Relaxed structures from a DFT study of interstitial Zn near the interface of amorphous SiO2 on amorphous InGaZnO4 (model 2)

They can include metastable forms and reference structures, such as a clean host or a free molecule. Learned potentials proposed many of the starting structures, and made any amorphous part.

A periodic cell (Ga20In20O150Si35Zn21, charge +1, net moment 1 μB), relaxed in HSE06:
246
Lattice="11 0 0 0 11 0 0 0 26.7144" pbc="T T T"
O 6.929 1.388 0.107
In 8.342 5.647 0.092
In 10.994 9.025 0.13
O 3.514 9.066 0.1
Zn 8.976 1.132 0.215
O 7.194 3.882 0.543
Zn 10.693 3.484 0.65
O 6.75 6.878 0.733
O 6.798 9.441 0.937
Zn 5.875 0.119 0.995
O 9.726 10.523 0.952
Ga 2.534 10.53 1.096
Zn 2.684 7.575 1.238
O 9.762 7.828 1.334
O 9.462 2.364 1.736
O 3.99 6.27 1.701
O 4.212 0.007 1.808
Zn 2.315 2.567 1.781
O 1.462 9.174 1.808
O 0.962 4.057 2.045
O 1.607 0.85 2.118
O 9.055 5.301 2.07
In 8.495 9.216 2.29
Zn 10.535 0.745 2.438
Zn 10.713 6.522 2.359
In 7.888 3.404 2.619
In 5.749 6.65 2.6
O 1.51 6.835 2.918
O 3.531 3.363 2.956
In 2.875 5.278 3.212
O 6.585 1.992 3.377
O 7.479 7.625 3.456
Ga 4.551 10.26 3.493
O 8.93 10.814 3.521
O 6.759 5.061 3.646
Ga 1.636 8.582 3.649
O 3.529 8.754 3.723
Ga 8.496 5.959 3.824
O 6.353 10.184 3.769
In 0.095 3.632 3.877
Zn 4.793 2.403 4.031
O 0.151 1.643 4.207
Zn 1.899 0.821 4.301
Ga 7.342 0.659 4.443
O 9.145 4.041 4.381
O 4.453 6.271 4.416
O 10.089 6.675 4.398
O 3.85 0.624 4.513
O 0.914 10.007 4.613
Zn 10.076 0.096 5.147
O 1.559 4.666 5.083
Zn 6.884 8.672 5.13
Ga 5.733 5.146 5.338
Ga 3.716 7.72 5.465
O 1.785 7.782 5.535
O 8.619 1.34 5.64
O 4.557 3.668 5.584
O 5.029 9.011 5.969
Ga 2.77 3.638 6.149
In 0.242 6.364 6.129
O 6.638 6.72 6.134
O 8.322 9.562 6.093
O 6.172 0.959 6.246
O 2.326 1.835 6.256
In 9.008 3.24 6.402
O 7.04 4.219 6.409
In 4.319 0.059 6.53
Ga 1.093 9.496 6.468
O 0 10.99 6.912
O 3.954 6.683 7.033
O 9.544 5.313 7.077
Zn 7.865 0.386 7.295
Zn 6.16 2.685 7.29
Ga 7.734 5.79 7.325
O 2.699 9.884 7.264
Ga 0.879 1.511 7.411
O 10.863 3.033 7.373
O 10.87 8.334 7.436
Zn 5.55 7.737 7.504
Ga 9.046 8.834 7.579
O 2.811 4.132 7.902
O 8.049 2.272 8.134
O 1.047 6.102 8.169
O 8.211 7.389 8.338
Ga 2.953 5.969 8.373
O 4.405 0.624 8.591
Zn 10.933 4.531 8.615
O 8.371 10.115 8.781
Zn 3.323 2.526 8.891
O 5.401 3.072 9.015
O 1.64 1.479 9.084
O 7.177 5.259 9.066
O 5.419 8.753 9.054
Ga 0.647 7.825 9.233
In 3.539 9.709 9.177
O 2.555 7.743 9.541
Ga 8.601 2.7 9.816
O 4.161 5.77 9.811
Ga 8.691 6.192 9.823
Ga 5.644 4.66 9.924
O 0.492 9.578 10.043
Zn 9.82 10.573 10.029
O 9.486 4.394 10.126
O 9.955 1.509 10.179
O 10.302 7.088 10.23
In 7.018 8.971 10.306
In 5.278 1.355 10.412
Ga 0.683 1.991 10.541
O 3.703 2.643 10.862
O 1.042 3.788 10.902
O 7.355 2.162 11.101
Ga 3.681 7.074 11.141
O 3.469 10.565 11.056
O 7.856 7.144 11.18
O 6.089 10.649 11.293
O 8.708 9.742 11.524
Ga 2.74 3.893 11.696
O 5.924 4.759 11.749
In 1.554 10.106 11.746
Zn 10.576 4.675 11.92
O 5.278 7.869 11.876
O 0.914 1.095 12.117
O 2.989 5.67 12.247
In 9.636 7.955 12.249
O 2.685 8.255 12.273
In 7.623 0.409 12.431
Zn 6.917 3.396 12.677
In 4.373 9.641 12.747
O 10.754 6.316 12.832
In 6.672 6.43 12.773
Zn 1.439 7.052 13.179
O 0.293 9.058 13.302
O 6.204 1.825 13.486
O 2.615 3.42 13.47
O 10.336 3.448 13.62
O 8.072 4.72 13.569
O 8.148 7.581 13.837
O 2.431 10.473 13.796
O 8.94 0.66 13.885
In 0.959 2.112 13.895
O 5.578 10.47 14.169
In 3.468 5.102 14.267
O 5.276 6.234 14.42
Si 1.126 9.851 14.483
Si 9.173 4.074 14.591
Si 5.619 0.977 14.743
O 0.157 0.061 15.001
O 2.17 6.513 15.078
O 4.175 1.546 15.216
Si 9.521 10.943 15.168
Si 8.16 8.085 15.371
O 9.012 9.44 15.386
O 8.322 2.999 15.461
O 4.024 8.241 15.634
O 1.654 2.447 15.742
Si 5.299 7.247 15.717
O 9.867 4.988 15.763
O 6.596 8.163 15.811
O 1.431 8.917 15.759
O 6.599 1.118 16.041
Si 2.518 7.773 16.049
Si 3.186 2.422 16.113
O 3.888 3.997 16.149
O 9.18 0.743 16.522
Si 7.981 1.819 16.499
O 8.81 7.173 16.518
O 5.098 6.23 16.962
Si 9.404 5.8 17.084
Si 4.669 4.747 17.417
O 2.539 7.505 17.63
O 3.216 1.969 17.655
O 5.943 3.902 17.837
O 7.948 2.371 18.017
O 8.298 5.007 17.955
O 10.571 6.184 18.145
O 0.804 0.778 18.382
Si 7.407 3.795 18.518
O 3.666 4.822 18.656
Si 2.067 1.781 18.754
Si 2.589 7.906 19.187
O 9.919 9.776 19.235
O 1.421 3.173 19.253
O 3.006 9.444 19.448
Si 10.9 0.061 19.519
Si 10.879 6.538 19.693
O 1.145 7.531 19.788
O 2.937 1.082 19.935
O 3.657 7.037 20.01
O 7.343 3.825 20.129
Si 3.812 5.446 20.147
O 9.945 1.13 20.296
O 9.72 7.429 20.434
O 0.142 5.14 20.486
Si 9.318 8.985 20.547
Si 2.598 10.615 20.487
Si 1.276 3.986 20.641
O 0.992 10.538 20.62
O 5.26 5.242 20.755
O 7.737 9.071 20.91
O 2.663 4.735 21.024
Si 6.481 4.412 21.365
Si 9.392 0.622 21.727
O 7.783 0.538 21.819
O 0.99 2.864 21.774
O 9.862 9.984 21.819
O 3.2 10.502 21.957
Si 7.241 10.024 22.15
O 5.849 3.212 22.24
O 5.657 9.886 22.234
O 7.35 5.416 22.253
O 10.023 1.526 22.892
Si 4.423 10.596 22.988
Si 0.448 2.273 23.161
O 8.767 7.396 23.339
Zn 0.606 9.307 23.256
O 4.894 1.074 23.403
O 9.626 4.999 23.415
Si 8.248 5.852 23.512
Si 5.294 2.617 23.611
O 7.84 9.75 23.643
O 1.305 1.166 24.009
O 3.929 3.336 24.165
O 0.471 3.473 24.217
O 0.932 6.004 24.298
Si 8.787 8.649 24.348
O 3.915 9.844 24.308
Si 10.775 4.883 24.518
O 6.44 2.827 24.746
O 10.296 9.132 24.746
O 3.236 7.316 24.798
O 7.548 5.657 24.919
Si 2.067 6.36 25.401
Si 4.021 8.63 25.36
O 5.602 8.303 25.469
Si 1.169 1.264 25.654
Si 3.438 3.494 25.696
O 8.174 8.255 25.789
O 2.748 4.94 25.908
O 10.217 4.882 26.052
O 10.752 1.824 26.172
O 2.346 2.346 26.208
O 1.498 10.789 26.233
Si 6.326 2.855 26.368
O 4.724 3.131 26.648
O 1.316 7.172 26.575
Si 6.755 8.233 26.568

A periodic cell (Ga20In20O150Si35Zn21), relaxed in HSE06:
246
Lattice="11 0 0 0 11 0 0 0 26.7144" pbc="T T T"
O 6.973 1.381 0.124
In 8.348 5.676 0.07
In 0.004 9.022 0.074
O 3.532 9.069 0.118
Zn 9.016 1.118 0.213
Zn 10.706 3.478 0.637
O 7.221 3.885 0.552
O 6.735 6.872 0.736
O 6.829 9.435 0.934
Zn 5.886 0.098 0.956
O 9.76 10.53 0.994
Ga 2.546 10.528 1.101
Zn 2.702 7.585 1.244
O 9.786 7.834 1.338
Zn 2.333 2.569 1.744
O 3.998 6.272 1.719
O 4.234 0.016 1.803
O 9.492 2.37 1.758
O 1.473 9.171 1.814
O 0.979 4.064 2.038
O 9.062 5.316 2.069
O 1.637 0.852 2.153
Zn 10.741 6.518 2.324
In 8.53 9.22 2.277
Zn 10.561 0.74 2.437
In 7.907 3.417 2.608
In 5.762 6.658 2.601
O 1.515 6.83 2.95
O 3.52 3.352 2.972
In 2.879 5.274 3.207
O 6.605 2.014 3.393
O 7.488 7.638 3.459
Ga 4.559 10.27 3.486
O 8.932 10.81 3.542
Ga 1.639 8.587 3.643
O 6.772 5.072 3.65
O 3.535 8.766 3.735
Ga 8.512 5.978 3.811
O 6.354 10.193 3.784
In 0.099 3.626 3.853
Zn 4.806 2.407 4.026
O 0.162 1.645 4.228
Zn 1.913 0.821 4.27
Ga 7.361 0.662 4.429
O 9.162 4.05 4.385
O 4.457 6.273 4.426
O 10.093 6.694 4.408
O 3.859 0.631 4.513
O 0.921 10.009 4.617
Zn 10.088 0.107 5.148
O 1.557 4.66 5.091
Zn 6.887 8.684 5.124
Ga 5.745 5.152 5.332
Ga 3.721 7.725 5.465
O 8.62 1.343 5.648
O 4.57 3.671 5.59
O 1.792 7.789 5.551
O 5.032 9.017 5.982
Ga 2.779 3.639 6.144
In 0.255 6.358 6.115
O 6.641 6.727 6.14
O 8.311 9.569 6.11
O 6.168 0.968 6.26
O 2.35 1.834 6.277
In 9.016 3.243 6.396
O 7.051 4.226 6.409
In 4.314 0.07 6.527
Ga 1.099 9.496 6.467
O 0.003 10.989 6.918
O 3.955 6.695 7.042
O 9.552 5.314 7.089
Zn 7.856 0.387 7.29
Zn 6.159 2.694 7.28
Ga 7.741 5.795 7.322
O 2.698 9.897 7.273
Ga 0.886 1.51 7.407
O 10.864 3.028 7.383
O 10.873 8.341 7.446
Zn 5.556 7.745 7.503
Ga 9.052 8.84 7.583
O 2.814 4.135 7.899
O 8.049 2.279 8.134
O 1.05 6.108 8.171
O 8.217 7.395 8.341
Ga 2.953 5.969 8.37
O 4.408 0.626 8.599
Zn 10.929 4.539 8.606
O 8.37 10.12 8.789
Zn 3.323 2.523 8.882
O 5.401 3.079 9.01
O 1.64 1.477 9.086
O 7.174 5.269 9.065
O 5.419 8.749 9.063
Ga 0.645 7.829 9.231
In 3.545 9.713 9.178
O 2.553 7.753 9.55
Ga 8.598 2.707 9.813
O 4.151 5.771 9.815
Ga 8.69 6.198 9.82
Ga 5.639 4.667 9.915
Zn 9.818 10.584 10.032
O 9.482 4.4 10.129
O 0.482 9.579 10.052
O 9.951 1.518 10.186
O 10.304 7.088 10.234
In 7.026 8.983 10.299
In 5.28 1.363 10.409
Ga 0.681 2 10.534
O 3.701 2.649 10.858
O 1.041 3.796 10.897
O 7.351 2.167 11.1
Ga 3.672 7.082 11.142
O 3.468 10.565 11.06
O 7.854 7.153 11.175
O 6.088 10.654 11.292
O 8.707 9.75 11.529
Ga 2.741 3.904 11.687
O 5.917 4.765 11.74
In 1.552 10.111 11.745
Zn 10.574 4.685 11.913
O 5.268 7.872 11.883
O 0.911 1.1 12.109
O 2.982 5.679 12.247
In 9.636 7.961 12.245
O 2.678 8.262 12.282
In 7.616 0.416 12.433
Zn 6.906 3.401 12.67
O 10.752 6.322 12.834
In 6.668 6.435 12.765
In 4.365 9.641 12.754
Zn 1.434 7.061 13.192
O 0.288 9.066 13.304
O 6.188 1.833 13.48
O 2.612 3.427 13.459
O 10.325 3.454 13.604
O 8.065 4.727 13.551
O 8.146 7.586 13.827
O 2.423 10.488 13.794
O 8.945 0.673 13.871
In 0.952 2.122 13.881
O 5.563 10.484 14.172
In 3.46 5.107 14.268
O 5.282 6.222 14.414
Si 1.121 9.862 14.483
Si 9.161 4.076 14.577
Si 5.6 0.992 14.743
O 0.151 0.068 15.002
O 2.168 6.522 15.083
O 4.158 1.568 15.214
Si 9.514 10.956 15.162
O 8.302 2.999 15.434
Si 8.162 8.089 15.362
O 8.997 9.455 15.368
O 4.033 8.244 15.586
O 1.633 2.469 15.724
Si 5.301 7.244 15.704
O 9.848 4.984 15.75
O 6.598 8.158 15.802
O 1.438 8.927 15.754
O 6.582 1.13 16.036
Si 2.532 7.789 16.045
Si 3.161 2.44 16.114
O 3.861 4.016 16.15
O 9.164 0.756 16.51
Si 7.966 1.832 16.491
O 8.829 7.184 16.499
O 5.089 6.235 16.952
Si 9.387 5.797 17.074
Si 4.647 4.759 17.423
O 3.18 1.991 17.649
O 2.599 7.548 17.621
O 5.914 3.896 17.827
O 8.246 5.026 17.918
O 7.937 2.392 18.002
O 10.553 6.141 18.135
O 0.767 0.813 18.38
Si 7.38 3.808 18.511
O 3.657 4.846 18.666
Si 2.037 1.798 18.762
Si 2.59 7.931 19.192
O 9.913 9.795 19.22
O 1.408 3.198 19.262
Si 10.874 0.089 19.534
O 2.991 9.466 19.471
Si 10.857 6.543 19.679
O 1.127 7.526 19.699
O 2.931 1.102 19.916
O 3.651 7.054 20.016
O 7.32 3.841 20.117
Si 3.8 5.465 20.164
O 9.913 1.157 20.304
O 9.692 7.441 20.38
O 0.128 5.157 20.491
Si 9.309 9.006 20.547
Si 2.586 10.646 20.511
O 0.984 10.597 20.621
Si 1.26 4.003 20.658
O 5.246 5.244 20.776
O 7.72 9.063 20.915
O 2.65 4.753 21.032
Si 6.48 4.42 21.376
Si 9.389 0.608 21.743
O 0.989 2.884 21.793
O 9.826 10.002 21.779
O 7.772 0.542 21.859
O 3.258 10.598 21.947
O 7.371 5.418 22.244
Si 7.271 10.008 22.188
O 5.863 3.214 22.254
O 5.683 9.858 22.29
Zn 1.204 8.367 22.798
O 10.034 1.518 22.9
Si 4.447 10.592 23.01
Si 0.455 2.252 23.171
O 9.648 5.012 23.42
O 8.784 7.397 23.352
O 4.95 1.055 23.462
Si 8.266 5.863 23.511
Si 5.332 2.603 23.631
O 7.88 9.736 23.675
O 1.36 1.193 24.019
O 3.966 3.32 24.191
O 0.439 3.44 24.243
O 3.896 9.826 24.308
O 0.989 5.927 24.352
Si 8.867 8.65 24.374
Si 10.781 4.864 24.532
O 6.482 2.829 24.759
O 10.314 9.129 24.84
O 7.547 5.618 24.903
O 3.289 7.263 24.876
Si 4.026 8.627 25.37
Si 2.104 6.315 25.456
O 5.613 8.335 25.475
Si 1.196 1.248 25.648
Si 3.477 3.464 25.722
O 8.175 8.178 25.785
O 2.8 4.903 25.97
O 10.209 4.875 26.065
O 10.785 1.809 26.198
O 2.375 2.329 26.241
O 1.53 10.794 26.259
Si 6.368 2.844 26.378
O 1.338 7.112 26.629
Si 6.77 8.225 26.56
O 4.763 3.088 26.672

A periodic cell (Ga40In40O300Si70Zn41, charge +2), relaxed in HSE06:
491
Lattice="11 11 0 -11 11 0 0 0 26.7144" pbc="T T T"
In -2.74 5.523 0.011
In 0.055 19.978 0.045
O -7.451 9.024 0.103
In -0.004 9.121 0.142
O 3.514 9.094 0.071
O -4.069 12.441 0.121
In -2.617 16.715 0.051
Zn 9.036 12.079 0.207
Zn -2.02 12.224 0.205
O 6.99 12.31 0.254
O -3.803 14.931 0.537
Zn -0.289 3.49 0.616
O 7.122 14.82 0.555
O -4.193 6.871 0.715
O 6.754 6.91 0.735
Zn -0.301 14.57 0.711
O -4.199 9.423 0.913
Zn -5.128 11.095 0.871
O 6.868 9.466 0.999
O 9.834 10.506 0.992
O -1.308 10.606 0.985
O 1.922 12.044 1.029
Ga 2.833 10.437 1.119
Ga -8.424 10.516 1.094
Zn 2.649 7.574 1.241
Zn 2.72 18.541 1.202
O -1.164 18.77 1.305
O -1.148 7.953 1.418
Zn 6.131 11.209 1.555
O -1.496 2.369 1.745
Zn 2.349 2.583 1.725
O 3.982 6.306 1.713
O 4.032 17.229 1.696
O -6.732 10.99 1.796
O -1.569 13.412 1.773
O 1.499 20.158 1.787
O 1.53 9.358 1.861
O 0.983 4.099 2.028
O -1.961 5.309 2.019
O 4.304 10.966 2.048
O 0.984 15.18 2.092
O -1.925 16.288 2.057
In 8.616 9.178 2.249
O -9.31 11.854 2.156
Zn 2.155 13.479 2.213
Zn -0.3 6.502 2.317
In -2.547 9.221 2.289
Zn -0.179 17.455 2.282
Zn -0.384 0.734 2.408
Zn -0.709 11.772 2.538
In -3.114 3.358 2.591
In -5.214 6.615 2.573
In 5.772 6.654 2.572
In -3.153 14.437 2.594
O 1.501 6.896 2.88
O 1.574 17.845 2.938
O -7.478 14.371 2.97
In 2.852 5.29 3.192
O 3.502 14.315 3.159
In 2.907 16.272 3.192
O 6.58 12.884 3.335
O -3.513 7.594 3.448
O 7.527 7.625 3.447
Ga -6.389 10.258 3.478
O 8.945 10.784 3.529
O 0.7 12.717 3.542
O -4.392 13.024 3.456
O -4.237 5.016 3.638
O -2.068 10.791 3.576
O -4.21 16.08 3.641
Ga 1.686 19.594 3.624
Ga 1.607 8.608 3.665
O -7.42 8.759 3.742
Ga 4.551 10.192 3.723
In 0.092 3.617 3.832
Ga -2.488 5.915 3.795
O 3.488 8.717 3.793
O -4.591 10.179 3.812
O 6.372 10.184 3.795
Ga -2.466 16.986 3.77
In 0.102 14.692 3.907
Zn -6.214 13.403 4.022
Zn 4.822 13.332 4.148
O 0.181 1.638 4.189
Zn -9.05 11.828 4.28
O -1.858 4.011 4.354
O 4.458 6.245 4.413
O -0.89 6.615 4.379
O -1.837 14.933 4.399
O 4.47 17.245 4.428
O -0.849 17.576 4.375
O -7.087 11.611 4.526
Ga 7.41 11.615 4.481
Ga -3.665 11.692 4.524
O 0.959 21.009 4.601
O 0.862 10.003 4.681
O 3.839 11.578 4.714
Zn 1.863 11.764 4.751
O 1.565 4.667 5.061
Zn -4.094 8.621 5.132
Zn 6.957 8.627 5.122
Zn 10.136 11.101 5.115
O 1.542 15.68 5.146
Zn -1.112 10.658 5.313
Ga -5.246 16.138 5.32
Ga 5.747 16.128 5.343
Ga -7.26 7.708 5.469
Ga 3.704 7.673 5.473
O 1.81 18.788 5.545
O 1.76 7.767 5.562
O 8.676 12.342 5.647
O -6.412 14.649 5.612
O -2.27 12.266 5.69
O 4.588 14.634 5.681
O 5.061 8.979 5.92
O -5.925 8.988 5.993
O -2.521 9.383 6.024
Ga 2.775 3.633 6.126
In 0.237 6.324 6.136
O -4.36 6.703 6.148
O 6.641 6.715 6.128
O 8.345 9.558 6.091
In 0.27 17.366 6.143
O -8.666 12.834 6.229
Ga 2.776 14.672 6.183
O -4.759 11.942 6.269
O 6.239 11.952 6.274
O 2.163 12.919 6.3
In -1.96 3.248 6.404
O -3.93 4.207 6.399
In -1.999 14.232 6.429
O -3.941 15.22 6.393
In -6.629 11.02 6.533
Ga 1.125 20.488 6.456
Ga 1.131 9.44 6.551
In 4.481 10.942 6.663
O -10.975 10.98 6.898
O 0.047 10.968 6.932
O 3.954 6.689 7.05
O 3.954 17.675 7.047
O -1.448 5.309 7.083
O -1.443 16.316 7.08
Ga -3.258 5.775 7.333
O -8.274 9.882 7.265
O 2.746 9.853 7.301
Zn 7.947 11.414 7.322
Zn -4.887 13.726 7.265
Zn 6.175 13.703 7.312
Ga -3.247 16.796 7.313
Ga 0.897 1.504 7.396
O -0.11 3.035 7.379
Zn -3.113 11.471 7.407
O -0.109 19.333 7.437
Zn -5.447 7.712 7.534
Zn 5.566 7.715 7.507
O -0.115 8.316 7.494
Ga 0.807 12.511 7.534
O -0.208 14.017 7.495
Ga -1.948 8.793 7.637
Ga -1.929 19.84 7.581
O 2.813 4.125 7.881
O 2.81 15.133 7.944
O 8.067 13.289 8.142
O 1.052 6.086 8.194
O -2.989 13.321 8.162
O 1.053 17.106 8.197
O -2.791 18.401 8.322
Ga 2.948 5.951 8.377
O -2.808 7.367 8.366
Ga 2.959 16.979 8.404
O -6.567 11.623 8.581
O 4.394 11.632 8.644
Zn -0.02 4.497 8.669
O -2.618 10.134 8.74
Zn -0.076 15.562 8.668
O 8.398 10.12 8.782
Zn -7.673 13.521 8.875
Zn 3.317 13.526 8.928
O 5.433 8.819 8.996
O -5.614 14.091 9.003
O 5.403 14.072 9.035
O -3.836 16.279 9.048
O -3.818 5.23 9.068
O -5.586 8.763 9.061
O -9.342 12.461 9.07
In -7.468 9.721 9.189
In 3.527 9.707 9.249
O 1.643 12.459 9.153
Ga 0.646 18.828 9.247
Ga 0.643 7.813 9.274
O 2.546 7.749 9.569
O 2.555 18.746 9.568
Ga -2.391 2.693 9.834
O 4.15 5.776 9.812
Ga -2.316 6.167 9.841
Ga -2.405 13.72 9.844
O 4.182 16.793 9.829
Ga -2.331 17.21 9.822
Ga -5.362 15.674 9.914
Ga 5.646 15.661 9.942
O -1.51 4.385 10.142
O 0.461 9.576 10.068
Zn -1.222 10.561 10.062
Zn 9.821 10.578 10.06
O 0.49 20.574 10.06
O -1.023 1.51 10.158
O -0.714 7.082 10.248
O -1.059 12.506 10.175
O -1.541 15.412 10.159
O -0.716 18.095 10.226
In 7.013 8.996 10.292
In -4.079 8.913 10.42
In -5.715 12.373 10.409
Ga 0.704 1.98 10.531
In 5.293 12.388 10.455
Ga 0.658 12.998 10.587
O -7.308 13.636 10.848
O 1.045 3.792 10.857
O 3.701 13.662 10.889
O 1.022 14.8 10.907
O -7.548 10.563 11.066
O 3.442 10.562 11.112
O -3.662 13.165 11.107
O 7.37 13.151 11.121
O -3.154 7.103 11.202
Ga 3.65 7.07 11.16
Ga 3.682 18.082 11.17
O -3.173 18.168 11.164
O -4.945 10.666 11.317
O 6.077 10.653 11.274
O -2.352 9.723 11.524
O 8.697 9.75 11.529
Ga 2.737 3.891 11.682
Ga 2.719 14.904 11.717
O -5.08 15.768 11.735
In -9.456 10.105 11.765
In 1.518 10.109 11.771
O 5.933 15.748 11.761
Zn -0.421 4.652 11.93
O -5.7 7.894 11.88
O 5.239 7.887 11.865
Zn -0.441 15.691 11.944
O 0.911 1.099 12.116
O 2.975 5.66 12.248
O 0.885 12.098 12.153
In -1.38 7.943 12.257
O 2.642 8.241 12.295
O 2.994 16.675 12.266
In -1.38 18.968 12.252
O 2.702 19.262 12.314
In -3.413 11.411 12.462
In 7.568 11.375 12.481
Zn -4.092 14.413 12.683
Zn 6.947 14.394 12.686
O -0.262 6.299 12.835
In -4.323 6.401 12.809
In 4.314 9.618 12.811
In -6.648 9.663 12.783
O -0.246 17.343 12.83
In -4.355 17.449 12.761
Zn 1.421 7.019 13.195
Zn 1.433 18.074 13.228
O 0.238 9.075 13.292
O 0.3 20.062 13.322
O 2.618 3.406 13.448
O -4.817 12.851 13.493
O 6.172 12.854 13.486
O 2.561 14.432 13.484
O -0.643 3.436 13.612
O -2.903 4.72 13.568
O -0.694 14.467 13.617
O -2.946 15.747 13.562
O -2.864 7.588 13.837
O 2.4 10.442 13.825
O -8.584 10.507 13.813
O -2.891 18.621 13.808
In 0.981 2.095 13.912
O 8.906 11.59 13.91
O -2.047 11.713 13.857
In 0.913 13.123 13.927
O 5.583 10.505 14.14
O -5.411 10.493 14.175
In 3.457 5.079 14.278
In 3.44 16.09 14.302
O -5.73 6.207 14.425
O 5.243 6.256 14.394
Si 1.076 9.836 14.492
Si 1.123 20.863 14.508
Si -1.799 4.069 14.59
Si -1.847 15.109 14.594
Si 5.596 12.005 14.749
Si -5.39 12.003 14.757
O -10.861 11.06 15.026
O 0.133 11.063 15.008
O 2.137 6.476 15.074
O 2.168 17.526 15.106
Si 9.503 10.905 15.204
Si -1.506 10.984 15.156
O 4.139 12.54 15.218
O -6.837 12.559 15.229
O -2.067 9.5 15.348
O -2.644 2.972 15.43
Si -2.836 8.099 15.371
Si 8.086 8.094 15.354
O 9.037 9.384 15.436
O -2.695 14.049 15.484
O -6.959 8.241 15.599
O 3.947 8.262 15.558
O 1.671 2.495 15.745
Si -5.705 7.223 15.723
Si 5.245 7.298 15.672
O 6.508 8.265 15.716
O 1.345 8.867 15.746
O -1.127 16.042 15.728
O -1.113 4.989 15.755
O -4.39 8.107 15.843
O 1.621 13.437 15.763
O 1.453 19.932 15.775
Si 2.466 7.754 16.032
O -4.406 12.147 16.043
O 6.578 12.157 16.039
Si -7.804 13.446 16.146
Si 3.15 13.395 16.145
Si 2.542 18.789 16.072
O 3.92 4.016 16.161
O 3.84 14.976 16.169
O -2.081 7.229 16.478
O 9.141 11.713 16.542
O -1.828 11.788 16.506
Si 7.979 12.827 16.497
Si -3.032 12.856 16.515
O -2.436 18.079 16.488
O 5.057 6.303 16.931
O -5.951 6.211 16.96
Si -1.581 5.824 17.065
Si -1.599 16.84 17.059
Si 4.71 4.803 17.41
Si 4.632 15.729 17.431
O 2.525 7.495 17.605
O 2.618 18.549 17.647
O 3.177 12.906 17.671
O -7.775 12.99 17.677
O -2.775 5.073 17.846
O 5.919 14.882 17.799
O -4.952 15.036 17.767
O -3.08 13.37 18.04
O 7.968 13.425 17.994
O -2.523 15.957 18.043
O -0.412 17.428 17.984
O -0.449 6.149 18.174
O 0.78 0.861 18.369
O 0.754 11.74 18.386
Si -3.608 3.846 18.466
Si -3.544 14.822 18.542
O 3.743 4.832 18.673
O 3.653 15.792 18.679
Si -8.934 12.808 18.779
Si 1.995 12.767 18.758
O 1.357 14.194 19.149
Si 2.577 7.928 19.16
O -1.14 9.734 19.228
O 9.849 9.887 19.182
Si 2.637 18.928 19.219
O 1.466 3.224 19.268
O 2.957 9.479 19.376
Si -0.125 0.123 19.505
O -7.906 9.446 19.511
Si -0.149 11.012 19.524
Si -0.147 17.682 19.571
Si -0.126 6.536 19.717
O 1.147 7.518 19.77
O 1.159 18.603 19.75
O -8.077 12.086 19.949
O 3.677 7.084 19.967
O 2.827 12.104 19.987
O 3.663 17.998 20.034
O -3.655 3.942 20.065
O -3.693 14.832 20.14
Si 3.842 5.499 20.153
O -1.124 12.104 20.243
Si 3.742 16.401 20.184
O -1.017 1.211 20.332
O 0.038 16.23 20.252
O -1.31 18.529 20.323
O 0.148 5.148 20.52
O -1.28 7.419 20.46
O -10.021 10.507 20.528
Si -8.426 10.617 20.509
Si 2.541 10.599 20.483
Si 1.116 15.054 20.505
Si -1.701 20.082 20.522
Si -1.726 8.967 20.567
O 0.94 10.458 20.607
Si 1.31 4.021 20.663
O 5.275 5.311 20.799
O -3.322 8.985 20.903
O 7.721 9.126 20.921
O 5.138 16.095 20.869
O 2.682 4.806 21.025
O 2.508 15.747 20.977
Si -4.522 15.438 21.392
Si 6.507 15.428 21.355
O 0.627 14.027 21.617
O -3.374 11.493 21.686
Si -1.764 11.629 21.65
O 1.064 2.9 21.8
O -1.247 10.021 21.798
O 9.857 10.036 21.766
Si 9.443 11.646 21.759
O 3.251 10.384 21.891
O 7.826 11.592 21.889
O -7.876 10.544 22.002
Si -3.85 9.98 22.096
O -3.655 5.52 22.174
O -5.431 9.837 22.216
Si 7.312 10.062 22.207
O -5.183 14.232 22.244
O 5.724 9.92 22.327
O 6.137 14.158 22.267
O -3.624 16.417 22.267
O -1.249 12.588 22.829
O -0.907 1.551 22.921
Si 4.43 10.626 22.949
Si -6.631 10.583 22.997
Si 0.28 13.219 22.957
Si 0.506 2.299 23.178
O 1.205 11.957 23.248
O -2.222 7.422 23.317
O 4.82 12.14 23.312
O -1.396 5.022 23.402
O -6.113 12.056 23.418
O -1.346 15.991 23.401
O -2.193 18.398 23.366
Si -2.767 5.89 23.459
Si -2.707 16.863 23.513
O -3.23 9.759 23.603
Si -5.728 13.607 23.607
Si 5.437 13.601 23.586
O 7.934 9.759 23.682
Zn 0.467 10.434 23.915
O -9.584 12.261 24.04
O 4.195 14.52 24.096
O 0.479 3.522 24.221
O -7.086 14.338 24.175
O 0.355 14.277 24.164
O 0.9 6.061 24.312
Si -2.226 8.694 24.287
O -7.09 9.81 24.324
O 3.899 9.906 24.296
O 1.018 16.806 24.303
Si -2.095 19.657 24.374
Si -0.242 4.916 24.499
Si -0.2 15.746 24.484
O -0.736 9.218 24.698
O -4.58 13.83 24.743
O -3.507 5.663 24.847
O 3.227 7.378 24.789
O 6.544 13.622 24.79
O 3.262 18.241 24.825
O -0.639 20.105 24.839
O -3.433 16.628 24.908
Si -6.974 8.578 25.347
Si 4.048 8.682 25.314
Si 2.054 6.42 25.386
Si 2.114 17.237 25.407
O -5.381 8.271 25.452
O 5.61 8.368 25.506
O 2.41 13.224 25.591
Si 3.508 14.414 25.557
Si 1.221 1.286 25.659
Si 3.438 3.553 25.699
O 8.182 8.229 25.794
O -2.792 8.283 25.755
O 1.25 10.651 25.809
O 2.753 5.008 25.893
O 2.822 15.833 25.934
O -0.811 4.894 26.039
O -0.779 15.827 26.026
O -0.209 1.822 26.187
Si 1.293 12.234 26.217
O 2.351 2.421 26.269
O -9.41 10.837 26.256
O -0.17 12.881 26.326
Si 6.32 13.698 26.396
Si -4.676 13.91 26.358
Si -4.212 8.215 26.527
O 1.315 7.245 26.573
Si 6.787 8.293 26.589
O 4.706 13.936 26.6
O 1.358 18.039 26.596
O -6.271 14.209 26.658
